Calculated properties

r2SCAN+rVV10 run on O dangling bond (backed by three Hf) with added H near the interface of amorphous HfO2 on monolayer MoS2, 2.0 Å deep in a-HfO2, measured from interface 1 (remark: one site in one model; shallow levels aren't counted; a lower structure may be missing) finished: stable charge state q for all Fermi levels in the gap of the MoS2 monolayer = 0.00 e
B2GP-PLYP-D3(BJ)//ωB97X-D3(BJ) run on the gas-phase dissociative electron attachment e⁻ + ScCl3(PH3) → ScCl2(PH3)⁻ + Cl (remark: not checked against measurements; a ground state's spin is unsure) finished: thermodynamic threshold (T = 0 K) = 4.68 eV
harmonic transition-state theory on r2SCAN+rVV10//rev-vdW-DF2 run on elementary step OCHNCHO* + * → CHNCHO* + O* on Cu(111) (remark: the same calculation in rev-vdW-DF2 missed its lab check on barriers) finished: log10 kf(200 °C) in s⁻¹ = -10.5, log10 kf(300 °C) in s⁻¹ = -6.4, log10 kf(400 °C) in s⁻¹ = -3.5, log10 of the reverse rate coefficient in s⁻¹ per surface site at 300 °C, for unit coverages of the reacting species = 7.8
DFT (PBEsol) run on LiIrIn2 in Fm-3m, r2SCAN structure finished: G/A (ballistic) across (001) = 0.783 ×10¹⁵ S/m², G/A (ballistic) across (110) = 0.758 ×10¹⁵ S/m², G/A (ballistic) across (111) = 0.770 ×10¹⁵ S/m²